Task: estimate the r2SCAN meta-GGA result for AgSnGaF₆ (P3) (+1.5% biaxial strain in the (0001) plane).
Answer: lowest optical phonon frequency at Γ (imaginary shown as negative) 70.57 cm-1, average high-frequency dielectric constant 2.956, polarization-averaged long-wavelength refractive index 1.719 and birefringence (ne − no) -0.090

Task: estimate the DFT (PBEsol) result for Au₂In₃Sb (R3m).
Answer: lowest optical phonon frequency at Γ (imaginary shown as negative) 32.75 cm-1, ρab (phonon-limited, 300 K) 17.69 μΩ-cm, phonon-induced electrical resistivity in the c direction at 300 K 17.39 μΩ-cm, total EPC strength λ 0.519 and electron mean free path (EMFP) at 300 K 8.286 nm

Q: What does r2SCAN meta-GGA give for Zr₃GeO₈ (I4̄2m) (+2.25% shear strain between [001] and [110])?
A: The lowest optical phonon frequency at Γ (imaginary shown as negative) is 133.6 cm-1, the average high-frequency dielectric constant is 4.781 and the polarization-averaged long-wavelength refractive index is 2.187.

Task: estimate the r2SCAN meta-GGA result for BaAl2SiSe6 (P1) (+2.4% biaxial strain in the (010) plane).
Answer: lowest optical phonon frequency at Γ (imaginary shown as negative) 40.29 cm-1

Task: estimate the r2SCAN meta-GGA result for Cd₄Zn₂Se₅Te (P3m1) (at 2 GPa).
Answer: lowest optical phonon frequency at Γ (imaginary shown as negative) 19.93 cm-1

Task: estimate the DFT (PBEsol) result for La₃Ga₂ (I4/mmm) (-3% biaxial strain in the (001) plane).
Answer: lowest optical phonon frequency at Γ (imaginary shown as negative) 50.54 cm-1

Q: What does DFT (PBEsol) give for SrBi₂O₆ (P3̄1m) (at 3 GPa)?
A: The lowest optical phonon frequency at Γ (imaginary shown as negative) is 77.37 cm-1, the average high-frequency dielectric constant is 4.481, the polarization-averaged long-wavelength refractive index is 2.117 and the birefringence (ne − no) is -0.313.

Q: What does PET-MAD-S 1.6 (machine-learned potential) give for Sr2AlSbO6 (I4/m)?
A: The lowest optical phonon frequency at Γ (imaginary shown as negative) is 25.64 cm-1.

Q: What does DFT (PBEsol) give for Sr₉Te₂Se (C2/m)?
A: The lowest optical phonon frequency at Γ (imaginary shown as negative) is 31.88 cm-1.

Q: What does PET-MAD-S 1.6 (machine-learned potential) give for In₂Ga₃P₂As₃ (Imm2) (-1% biaxial strain in the (001) plane)?
A: The lowest optical phonon frequency at Γ (imaginary shown as negative) is 50.54 cm-1.

Q: What does DFT (PBEsol) give for In2Al2N3As (Cmm2) (at 4.5 GPa)?
A: The lowest optical phonon frequency at Γ (imaginary shown as negative) is 85.88 cm-1.

Task: estimate the DFT (PBEsol) result for Zr₂P₂TeSe (Imm2).
Answer: lowest optical phonon frequency at Γ (imaginary shown as negative) 109.1 cm-1

Q: What does r2SCAN meta-GGA give for NaAl₂S₃I (Cm) (on the lattice of AgAl2S3I)?
A: The lowest optical phonon frequency at Γ (imaginary shown as negative) is 27.49 cm-1, the average high-frequency dielectric constant is 3.933 and the polarization-averaged long-wavelength refractive index is 1.983.

Task: estimate the HSE06 hybrid DFT result for ZrAl3-type Pd3In (I4/mmm).
Answer: lowest optical phonon frequency at Γ (imaginary shown as negative) 101.6 cm-1

Task: estimate the DFT-LDA result for Sr2AgO4 (I4/mmm).
Answer: lowest optical phonon frequency at Γ (imaginary shown as negative) 96.00 cm-1

Q: What does PET-MAD-S 1.6+D3(BJ) (machine-learned potential) give for ScIn₃GaN₅ (R3m)?
A: The lowest optical phonon frequency at Γ (imaginary shown as negative) is 51.83 cm-1.

Task: estimate the r2SCAN meta-GGA result for In₆AlAs₆Sb (R3m) (on the lattice of In6AlP6Sb).
Answer: lowest optical phonon frequency at Γ (imaginary shown as negative) 20.29 cm-1

Task: estimate the MACE-MPA-0+D3(BJ) (machine-learned potential) result for Ba₂LuPO₆ (Fm3̄m).
Answer: lowest optical phonon frequency at Γ (imaginary shown as negative) 134.8 cm-1

Task: estimate the DFT (PBEsol) result for Pb₂ZrTaO₆ (R3m).
Answer: lowest optical phonon frequency at Γ (imaginary shown as negative) -70.18 cm-1

Task: estimate the r2SCAN+D3(BJ) result for KScSe₂ (P3̄m1).
Answer: lowest optical phonon frequency at Γ (imaginary shown as negative) 99.29 cm-1, average high-frequency dielectric constant 5.774, polarization-averaged long-wavelength refractive index 2.403 and birefringence (ne − no) -0.434

Q: What does r2SCAN meta-GGA give for LaNiBi (P6₃/mmc)?
A: The lowest optical phonon frequency at Γ (imaginary shown as negative) is -54.30 cm-1.

Q: What does DFT (PBEsol) give for RuMo₃CN (Imm2)?
A: The lowest optical phonon frequency at Γ (imaginary shown as negative) is 96.35 cm-1.

Task: estimate the PET-OMat-S (machine-learned potential) result for Mg₂ZnTe₃ (Cc).
Answer: lowest optical phonon frequency at Γ (imaginary shown as negative) 38.72 cm-1

Q: What does PET-OMat-S (machine-learned potential) give for Zr₃TaC₂N₂ (R3̄m) (-1.5% biaxial strain in the (0001) plane)?
A: The lowest optical phonon frequency at Γ (imaginary shown as negative) is 108.3 cm-1.